DFT results

- Co₂SeO₃Cl₂ [#11]: r²SCAN+U+rVV10 hole density-of-states effective mass 19 m_e, hole effective density of states (Nv) at room temperature 2e+21 cm^-3, spacing between the uppermost valence band and the next one of like spin 0.00 eV